Computed values

| Formula | Symmetry | Case | Functional | Remark | Result |
|---|---|---|---|---|---|
| hexagonal Mg<sub>3</sub>YCu<sub>3</sub> | P6<sub>3</sub>/m, no. 176 | - | GGA-PBEsol | - | single-crystal elastic constant C33 109.5 GPa; single-crystal elastic constant C44 42.12 GPa; Hill-averaged Poisson ratio 0.326; longitudinal sound velocity v<sub>l</sub> (polycrystalline) 4.246 km s⁻¹; transverse elastic wave velocity in the polycrystal 2.158 km s⁻¹; θ<sub>D</sub> from elastic constants 273.7 K |
| tetragonal TiRh<sub>8</sub> | I4/mmm, no. 139 | (110) facet, 17.1 Å slab | r²SCAN | - | nearest-neighbor distance averaged over all atoms 2.650 angstrom; film thickness (nucleus to nucleus) 15.07 angstrom; minimum atomic pair distance r<sub>min</sub> 2.613 angstrom |
| MgMn2O8 | P-3m1 | sheet, 1 layer | r²SCAN+D3(BJ) | - | electron affinity χ 6.6 eV |
| orthorhombic AgCu<sub>2</sub>Al<sub>2</sub>In<sub>2</sub> | Amm2, no. 38 | - | PET-OMat-S (machine-learned potential) | - | average volume per atom 18 Å³/atom |
| mitrofanovite Pt<sub>3</sub>Te<sub>4</sub> | R-3m, no. 166 | aluminum dopant on a platinum site (Al<sub>Pt</sub>) (next to 3 Pt and 3 Te), on 1 of 12 sublattice sites | PET-OMAD-S (machine-learned potential) | - | ΔE<sub>sub</sub> -0.1 eV |
| WCo5 | P-62m | (10-10) surface, 3.8 Å film | GGA-PBEsol | - | E<sub>surf</sub> 3.3 J/m2 |
| rhombohedral LiRuO<sub>3</sub> | R3c, no. 161 | (11-20) facet, 10.0 Å slab | rev-vdW-DF2 | - | E<sub>vac</sub> − E<sub>F</sub> 5.9 eV |
| Ca4Cu2S3O3 | C2 | - | PBEsol+DMFT | doubtful: the run may have ended in a false, metastable or unconverged electronic or spin state | largest lasting magnetic moment of any d shell in the paramagnetic regime 0.006 μ_B; max. d-shell μ<sub>inst</sub> 0.362 μ_B; quasi-particle mass in units of the bare band mass 1.000 |
| wollastonite-type CaGeO<sub>3</sub> | - | scandium dopant on a calcium site (Sc<sub>Ca</sub>) (site 3 of 3), on 1 of 6 sublattice sites | HSE06 | - | computed width of the largest electronic gap close to E<sub>F</sub> 4.915 eV; computed gap between the highest occupied and lowest unoccupied levels 0.000 eV |
| orthorhombic VNi<sub>3</sub> | Pmmn, no. 59 | (100) facet, 6.1 Å slab | r²SCAN+rVV10 | - | E<sub>vac</sub> − E<sub>F</sub> 5.1 eV |
| rhombohedral WTi<sub>2</sub>VC<sub>4</sub> | R3m, no. 160 | (11-20) facet, 7.5 Å slab | r²SCAN+SOC | doubtful: it includes the strain energy of another functional's geometry | E<sub>surf</sub> 3.2 J/m2 |
| orthorhombic Ag<sub>6</sub>ZrSnSe<sub>8</sub> | Amm2, no. 38 | - | MS1 | - | density of states N(E) averaged over approximately E<sub>F</sub> ± 0.4 eV 0.592 states/eV per atom |